Simulation summary

TASK run on SnAs, (101̄0)-oriented film, ~10 Å thick finished: work function = 4.71 eV
r2SCAN+D3(BJ) run on (112̄0)-oriented Sc₂InS surface (R3̄m, no. 166), 5.3-Å-thick slab finished: work function = 3.26 eV
DFT (r2SCAN) run on (100)-oriented Y₂Au₂Pb surface (P4₂/mnm, no. 136), 7.9-Å-thick slab finished: work function = 3.58 eV
r2SCAN+SOC run on (100)-oriented V₂WSi₂ surface (P4/mbm, no. 127), 19.3-Å-thick slab finished: work function = 4.70 eV
r2SCAN+D3(BJ)+SOC run on L12 Pt3In (Pm-3m), (111) surface, 6.9 Å film finished: work function = 4.98 eV
DFT (r2SCAN) run on (100)-oriented W₂CoPt surface (I4/mmm, no. 139), 9.4-Å-thick slab finished: work function = 4.57 eV
DFT (r2SCAN) run on WSnS₂Se₂, Te on the Se site (2-fold site) in a sheet, 12.5% Te substitution (remark: doubtful) finished: work function = 5.83 eV
hybrid DFT (HSE06) run on (110)-oriented BaAu₂ surface (I4₁/amd, no. 141), 6.3-Å-thick slab finished: work function = 2.84 eV